Calculated properties

| Compound | Symmetry | System | Functional | Remark | Result |
|---|---|---|---|---|---|
| C6H16Al2Cl4N2 | P-1 | at 1 GPa | rVV10 | - | mean electron effective mass 0.97 electron masses |
| bromoform (CHBr3) | P63 | pressure: 4.5 GPa | DD-RSH-CAM | - | calculated band gap 5.8 eV |
| Ta2Pd3Pt3 | Pmmm | - | SevenNet-0 (machine-learned potential) | - | volume 16 Å³ per atom |
| orthorhombic CCl4 | Cmc21 | - | optB88-vdW | - | hole mass (harmonic mean over directions) 1.633 m_e |
| monoclinic C2H5N7O4 | P21/c | pressure: 0.5 GPa | rVV10 | without LO-TO splitting | highest zone-center phonon frequency 3302 cm⁻¹ |
| monoclinic MgInF5 | C2/c | - | PBEsol | - | volume 13 Å³ per atom |
| rhombohedral LaNiO3 | R-3c | +2.4% axial strain along [1-100] at fixed cross-section | r2SCAN | - | mean distance to the nearest neighbour 2.047 Å; shortest distance from Ni to its first shell of neighbours 1.935 Å; longest distance from Ni to its first shell of neighbours 1.952 Å |
| 2H-WTe2 | - | - | r2SCAN+rVV10 | - | mean electron effective mass 0.44 electron masses |
| RbVN2 | Fd-3m | - | SCAN+rVV10 | - | volume 17 Å³ per atom |
| cubic ZrSi5N8 | F-43m | in the unit cell of GeSi5N8 | PBEsol | - | static dielectric constant 14 |
| rhombohedral AuSbO2 | R-3m | -1% (0001) biaxial strain | HSE06 | - | volume 17 Å³ per atom |
| tetragonal Y2Mn3RuSi4 | P-4m2 | - | PBEsol | - | lowest optical phonon at the zone centre (negative if imaginary) 117.6 cm⁻¹ |